## a-InGaZnO4 (cooling rate 3 K/ps), O atom (bonded to 3 Ga; 2.55 Å from the defect) at interstitial H (charge -1; as H on metal; nearest metals In at 1.8 Å, Ga at 2.1 Å, Ga at 2.6 Å, Ga at 2.8 Å and Ga at 2.8 Å)
LAK on r2SCAN geometries results
remark: such values missed their lab check; a learned potential made the glass; usually not the lowest form at this charge; includes a lasting rearrangement of the glass
¹⁷O NMR quadrupolar coupling parameter C_Q: 5.17 MHz

## amorphous In-Ga-Zn-O (In:Ga:Zn = 1:3:6), O atom (bonded to 2 In and 1 Zn; 3.52 Å from the defect) at interstitial H (charge -1; as H on metal; nearest metals Ga at 1.6 Å, Zn at 2.1 Å, In at 2.7 Å, Zn at 3.2 Å and Ga at 3.3 Å)
DFT (r2SCAN) results
remark: such values missed their lab check; a learned potential made the glass; usually not the lowest form at this charge; includes a lasting rearrangement of the glass
¹⁷O NMR quadrupolar coupling parameter C_Q: 5.14 MHz
asymmetry parameter of the nuclear quadrupole interaction: 0.50

## a-InGaO (In:Ga = 3:1), O atom (bonded to 4 In; 3.91 Å from the defect) at interstitial H (charge +1; as a hydroxyl; nearest metals Ga at 2.5 Å, In at 2.7 Å, Ga at 2.9 Å, Ga at 3.2 Å and In at 3.2 Å)
HSE06 on r2SCAN geometries results
remark: such values missed their lab check; a learned potential made the glass
¹⁷O NMR quadrupolar coupling parameter C_Q: 3.08 MHz

## amorphous In-Ga-Zn oxide (In:Ga:Zn = 1:1:2), O atom (bonded to 2 Ga and 1 Zn; to 1 In, 2 Ga and 1 Zn without the defect; 2.76 Å from the defect) at interstitial H (charge -1; as a hydroxyl; nearest metals Ga at 2.4 Å, In at 2.6 Å, Zn at 2.9 Å, Ga at 3.1 Å and Ga at 3.3 Å)
DFT (r2SCAN) results
remark: such values missed their lab check; a learned potential made the glass; metals trap two of the electrons, and in HSE06 such forms are almost never as stable as charge +1; includes a lasting rearrangement of the glass
¹⁷O NMR quadrupolar coupling parameter C_Q: 4.41 MHz
asymmetry parameter of the nuclear quadrupole interaction: 0.40